First-principles data

Ni₂GeSe (111) surface (space group #51) / r²SCAN+rVV10 / work function Φ: 4.8 eV
Hg (space group #123) / r2SCAN / magnetic moment: 0.0 μ_B/atom
BaHf₈C₂N₈ (space group #10) / r2SCAN / volume: 14 Å3/atom
Mg₈Cd₇Sn₁₆GeP₃₂ (space group #81) / HSEsol / magnetic moment: 0.0 μ_B/atom
Ba9As2Se6 (space group Cmcm), (001) surface / r2SCAN / surface energy γ: 0.4 J/m²
barium magnesium telluride BaMg₄Te₅ (space group #198) / r²SCAN+rVV10 / E_form: -1.2 eV atom⁻¹
tantalum vanadium rhenium oxide Ta₄V₂Re₄O₂₉ (space group #155), (0001) face / HSE06, as a correction to r²SCAN+rVV10 (remark: the crystal distorts in a learned potential) / HSE06 ionization potential: 10.06 eV / electron affinity χ calculated with HSE06: 7.69 eV
lead tin niobium sulfide PbSnNb₂S₄ (space group #156), element: Sn / r²SCAN+rVV10, calibrated / ¹¹⁹Sn Mössbauer isomer shift: 2.99 mm/s
Cs₂ScHfO₃N (space group #11) / r²SCAN+rVV10 / E_form: -2.6 eV atom⁻¹
TeSe₃O (space group #1), substitutional nitrogen impurity at the oxygen site / r²SCAN+rVV10, against HSE06's band edges / deepest defect level measured from the nearest band edge: 0.18 eV / acceptor ionization energy: 0.18 eV / classical carrier capture barrier ΔE_b: 0.61 eV / peak position of the acceptor luminescence band: 1.13 eV
cesium magnesium aluminum sulfide CsMgAlS₃ (space group #20) / r²SCAN+rVV10 / magnetic moment: 0.0 μ_B/atom
La₃BeCN₂ (211) surface (space group #123) / r2SCAN / work function Φ: 2.3 eV
Y2Mo3O12 (space group C2/c) / HSE06 / theoretical energy band gap: 4.6 eV [experiment: Y2Mo3O12 (phase not stated): optical gap 4.1 eV (undoped, sol-gel sample, absorbs water, optical absorption)]
Mg4Te3Se (space group R32) / r²SCAN+rVV10 / crystallographic density D_x: 2.98 g/cm^3 / formation energy ΔE_cp relative to the most competing phases: 149 meV/atom / energy of cohesion: 3.18 eV atom⁻¹
tin germanide Sn₃Ge₂₀ (space group #223) / r²SCAN+rVV10 / rigidity modulus: 38 GPa / modulus of elasticity in tension: 95 GPa
thallium cadmium oxide Tl₂CdO₂ (space group #166) / HSEsol / theoretical min. direct gap: 2.05 eV / crystallographic density D_x: 9.39 g/cm^3 / formation energy ΔE_cp relative to the most competing phases: 22 meV/atom
potassium hafnium tantalum nitride KHf₅Ta₂N₈ (space group #187) / r2SCAN / magnetic moment: 0.0 μ_B/atom
gadolinium yttrium oxide Gd₃YO₆ (space group #148) / r2SCAN / theoretical energy band gap: 4.3 eV
thorium cobalt silicide ThCo₂Si₂ (space group #139) / r2SCAN / magnetic moment: 0.3 μ_B/atom
magnesium aluminum oxide Mg₆Al₂O₉ (space group #162) / r2SCAN / magnetic moment: 0.0 μ_B/atom
defect chalcopyrite HgGa₂S₄, substitutional zinc impurity at the gallium site / r²SCAN+rVV10, against HSE06's band edges / donor ionization energy ΔE_D from the conduction band edge: 1.96 eV / dopant acceptor level above the VBM: 0.74 eV / deepest defect level measured from the nearest band edge: 0.74 eV
Zr2TiN4 (space group Pnma) / HSE06 / theoretical energy band gap: 1.2 eV
ruthenium nitride RuN₂ (space group #58) / r2SCAN / magnetic moment: 0.0 μ_B/atom
Pt2PdSi (space group Pnma), (011) surface / r2SCAN / work function Φ: 5.0 eV